Calculated properties

At the HSE level, MnNF [Pmn2_1] shows a calculated smallest direct gap of 1.367 eV and a largest spin moment on one atom of 2.850 μB.
According to r²SCAN, Sn2Ba [P6/mmm] (remark: doubtful) has a mean Fermi velocity of 5.514 10⁵ m/s.
According to BEEF-vdW, V4SnCGe4 [I-4m2] (fixed SnSi4CGe4 cell) has a magnetic moment of 0.34 μB/atom.
According to PET-OMAD-S (machine-learned potential), Ge6SSe4Te [Cm] (at 3 GPa) has a volume of 21.1 Å³/atom.
At the HSE06+D3(BJ) level, cinnabar-type mercuric selenide (strained +2.4% in shear between [11-20] and [1-100]) shows a calculated band gap of 1.43 eV. Experiment gives unstrained HgSe (F-43m) a band gap of 0.0 eV (zero-gap material).
At the r2SCAN+D3(BJ) level, CdSn3Zn2O6 [Cmm2] shows a density of 5.690 g/cm³, a mean distance to the nearest neighbour of 2.068 Å, a lattice constant a of 5.453 Å, a lattice constant b of 16.47 Å, a lattice constant c of 4.517 Å and a mean distance from the Cd site to its 4 nearest neighbours of 2.241 Å.
According to GGA-PBEsol, VZr2HfN4 [Cm] (uniaxial strain ∥ [100]: -0.75%) has a magnetic moment of 0.00 μB/atom.
At the HSE12 level, SnGe2SiSe8 [P-4] shows a calculated smallest direct gap of 3.026 eV.